{"compound": "two-atom system of uncharged As and Pd in free space", "system": "lowest electronic state found", "method": "scalar-relativistic r2SCAN", "energy of the next electron configuration found above the lowest at 2.2 Å separation [eV]": 0.24}
{"compound": "two-atom system of uncharged Ru and Ag in free space", "system": "lowest electronic state found", "method": "scalar-relativistic r2SCAN", "energy of the next electron configuration found above the lowest at 1.8 Å separation [eV]": 0.03, "energy of the next electron configuration found above the lowest at 2 Å separation [eV]": 0.07, "energy of the next electron configuration found above the lowest at 2.2 Å separation [eV]": 0.10, "energy of the next electron configuration found above the lowest at 2.4 Å separation [eV]": 0.07}
{"compound": "an isolated pair of neutral Kr and Sr atoms", "system": "lowest electronic state found", "method": "scalar-relativistic r2SCAN", "energy of the next electron configuration found above the lowest at 1.2 Å separation [eV]": 0.29, "energy of the next electron configuration found above the lowest at 1.3 Å separation [eV]": 0.16, "energy of the next electron configuration found above the lowest at 1.4 Å separation [eV]": 0.42, "energy of the next electron configuration found above the lowest at 1.5 Å separation [eV]": 0.80}
{"compound": "two-atom system of uncharged Ar and Br in free space", "system": "lowest electronic state found", "method": "scalar-relativistic r2SCAN", "energy of the next electron configuration found above the lowest at 3 Å separation [eV]": 0.25}
{"compound": "two-atom system of uncharged Mg and Ta in free space", "system": "lowest electronic state found", "method": "scalar-relativistic r2SCAN", "energy of the next electron configuration found above the lowest at 0.25 Å separation [eV]": 0.47, "energy of the next electron configuration found above the lowest at 0.3 Å separation [eV]": 0.17, "energy of the next electron configuration found above the lowest at 0.35 Å separation [eV]": 0.64, "energy of the next electron configuration found above the lowest at 0.6 Å separation [eV]": 0.01, "energy of the next electron configuration found above the lowest at 0.7 Å separation [eV]": 0.63, "energy of the next electron configuration found above the lowest at 0.8 Å separation [eV]": 0.23}
{"compound": "an isolated pair of neutral Kr and La atoms", "system": "lowest electronic state found", "method": "scalar-relativistic r2SCAN", "energy of the next electron configuration found above the lowest at 0.35 Å separation [eV]": 0.72, "energy of the next electron configuration found above the lowest at 0.45 Å separation [eV]": 0.45, "energy of the next electron configuration found above the lowest at 0.5 Å separation [eV]": 0.58, "energy of the next electron configuration found above the lowest at 0.6 Å separation [eV]": 0.88, "energy of the next electron configuration found above the lowest at 0.7 Å separation [eV]": 0.39, "energy of the next electron configuration found above the lowest at 1 Å separation [eV]": 0.75}
{"compound": "two-atom system of uncharged Ge and Cd in free space", "system": "lowest electronic state found", "method": "scalar-relativistic r2SCAN", "remark": "the basis may hold a barely bound electron too tightly", "energy of the next electron configuration found above the lowest at 0.35 Å separation [eV]": 0.86}
{"compound": "two-atom system of uncharged Kr and Cd in free space", "system": "lowest electronic state found", "method": "scalar-relativistic r2SCAN", "energy of the next electron configuration found above the lowest at 0.3 Å separation [eV]": 0.33, "energy of the next electron configuration found above the lowest at 0.45 Å separation [eV]": 0.05, "energy of the next electron configuration found above the lowest at 0.5 Å separation [eV]": 0.08, "energy of the next electron configuration found above the lowest at 0.7 Å separation [eV]": 0.06, "energy of the next electron configuration found above the lowest at 0.8 Å separation [eV]": 0.52}